Simulation summary

Calculations on NaLiCuBr3 (P2_1/m) with r2SCAN yield a b-axis hole mass m_h,b of 1.2 m0.
With r2SCAN, we obtain for ordered PbZr0.5Ti0.5O3 (R3m) a m* of holes parallel to the (001) plane of 0.67 m0 and a c-axis hole effective mass of 0.81 m0.
With r2SCAN+rVV10, we obtain for KPuBr5 (C2/c) a m_h* along [101] of 3.8 m0, a b-axis hole mass m_h,b of 9.3 m0 and a hole effective mass m_h* at 4° to the [10−1] axis of 46 m0.
Calculations on Li2PbRuCl8 (P-1) with r2SCAN+rVV10 yield a c-axis hole effective mass of 1.5 m0 and an effective hole mass at 6 degrees from the direction perpendicular to the a–c plane of 40 m0.
With r2SCAN+U, we obtain for Mn2(CO3)3 (P1) a valence-band hole effective mass at an angle of 16° to c of 14 m0.
Calculations on CaMgS2 (P4/mmm) with r2SCAN yield a m* of holes parallel to the (001) plane of 0.91 m0 and a c-axis hole effective mass of 1.1 m0.
With r2SCAN+rVV10, we obtain for KTbHgBr6 (P-31c) a m* of holes parallel to the (001) plane of 5.3 m0 and a c-axis hole effective mass of 38 m0.
With r2SCAN+rVV10, we obtain for C26H48Cl2P2Pd (P1) a hole eff. mass (a direction) of 5.5 m0.